hexagonal Ni2Ge [P63/mmc, hexagonal], ε_[11-20] = -1.6%, uniaxial by DFT (LDA) -> average DOS within approximately ±0.2 eV of the Fermi level 0.617 states/eV per atom